DFT results

## Be2PN3 [Cmc21], As substituting for N (next to 3 Be and 1 P), 1 in 18
PET-OMat-S (machine-learned potential) results
remark: doubtful: the cell isn't fully relaxed
energy of substitution: 6.32 eV

## Ga8P7As [P3m1], Al substituting for Ga (site 6 of 8), 1 in 24
HSE06 results
remark: doubtful: it includes the strain energy of another functional's geometry
energy of substitution: -0.42 eV

## CaCu4As2 [R-3m], Hg substituting for Cu (next to 4 As and 6 Cu), 1 in 16
GAM results
remark: doubtful: it includes the strain energy of another functional's geometry
energy of substitution: 1.88 eV

## fluorite-type PtSn2 [Fm-3m], Nb substituting for Pt, 1 in 8
r²SCAN+SOC results
remark: doubtful
energy of substitution: 2.37 eV

## SrRh2SiGe [Cmme], As substituting for Si, 1 in 6
PBEsol results
energy of substitution: 0.32 eV

## La4GeAs2 [I-42d], Si substituting for Ge, 1 in 4
r²SCAN+rVV10 results
energy of substitution: 0.45 eV

## Ni3Au3Te8 [R-3m], Ga substituting for Au (4-fold site), 1 in 6
BLYP results
remark: doubtful: it includes the strain energy of another functional's geometry
energy of substitution: -0.61 eV

## Ge2Si [C2221], Bi substituting for Ge (site 2 of 3), 1 in 32
HSE06 results
remark: doubtful: it includes the strain energy of another functional's geometry
energy of substitution: 1.47 eV

## Ti6ZnGa [Pm-3], Al substituting for Ga, 1 in 4
HSE06 results
energy of substitution: 0.44 eV

## ScBiRu2O6 [R3], Al substituting for Sc, 1 in 4
PET-OMat-S (machine-learned potential) results
energy of substitution: 1.92 eV

## SrPd3P [C2/m], Au substituting for Pd (12-fold site), 1 in 18
r²SCAN+SOC results
remark: doubtful: it includes the strain energy of another functional's geometry
energy of substitution: 0.36 eV

## SrIrSi [P213], As substituting for Si, 1 in 8
PET-OMAD-S (machine-learned potential) results
energy of substitution: -0.03 eV

## β-bismuth(I) iodide [C2/m], S substituting for I (site 2 of 2), 1 in 12
rev-vdW-DF2 results
remark: doubtful
energy of substitution: 0.87 eV

## Ta2NbCN2 [P3m1], Zr substituting for Nb, 1 in 4
MACE-MPA-0 (machine-learned potential) results
energy of substitution: -0.53 eV

## In4Ga3P6As [R3m], Ge substituting for Ga (site 1 of 3), 1 in 9
r²SCAN+rVV10 results
remark: doubtful
energy of substitution: 1.52 eV

## filled skutterudite LaRu4As12, Pb substituting for As, 1 in 24
PBEsol results
energy of substitution: 1.75 eV

## zircon-type scandium orthovanadate [I41/amd], P substituting for vanadium, 1 in 6
HSE06 results
remark: doubtful
energy of substitution: -0.15 eV

## Ti2PtNiGe2 [P-4m2], Bi substituting for Ge, 1 in 8
PBEsol results
energy of substitution: 1.73 eV

## CaAg2O4 [I41/a], Pd substituting for Ag, 1 in 8
PBEsol results
energy of substitution: -0.47 eV

## Ir2ZnAl [P4/mmm], Mn substituting for Ir, 1 in 16
PET-OMat-S (machine-learned potential) results
energy of substitution: 0.54 eV

## Sn3Ge5Si4 [Cm], Al substituting for Ge (site 5 of 5), 1 in 15
PBEsol results
remark: doubtful
energy of substitution: 0.22 eV

## HgZnS2 [P-4m2], Cl substituting for S, 1 in 16
vdW-DF3-opt1 results
remark: doubtful: it includes the strain energy of another functional's geometry
energy of substitution: 0.29 eV

## pyrite-type ruthenium oxide, P substituting for Ru, 1 in 8
PBEsol results
energy of substitution: -0.49 eV

## Pt3Al [Pm-3m], Ga substituting for Al, 1 in 8
MACE-MPA-0 (machine-learned potential) results
energy of substitution: 1.01 eV